DFT results

compound; case; theory; remark; length of the breaking Al-C bond in the transition state [angstrom]; magnitude of the imaginary vibrational wavenumber at the saddle point, slab kept rigid [cm⁻¹]; transition-state net Bader charge of the adsorbate [e]; change in forward activation energy on including zero-point energy [eV]
the reaction Al(CH3)2Cl* → Al(CH3)Cl* + CH3* on Al/Ni-terminated NiAl(110) precovered with 8.5 CO per nm²; 0.94 nm² cell; rev-vdW-DF2; the barrier may be too high, as the path starts above the reactants' lowest state; 3.15; 40; 0.19; 0.01